Calculated properties

interstitial Na in a bond-switching model of normal-density amorphous SiO2, charge state 0, ground-state site in each structural model, averaged over models; r2SCAN meta-GGA (remark: this method missed its lab check; the glass is a bond-switching model; charge or spin leaves the guest in some cells); distance from Na to its nearest atom 2.49 Å